Simulation summary

Within LAK on r²SCAN geometries, an O atom (bonded to 1 In, 1 Ga and 1 Zn; 2.65 Å from the defect) at an O vacancy holding two H (charge +2; as one H on metal and a hydroxyl; the missing O was bonded to 2 Ga and 1 Zn; nearest metals Ga at 2.0 Å, Zn at 2.1 Å, Ga at 2.5 Å, Ga at 3.1 Å and In at 3.4 Å) in InGaZnO4 in the amorphous state (remark: such values missed their lab check; a learned potential made the glass) is found to have an oxygen-17 quadrupolar coupling C_Q of 4.48 MHz.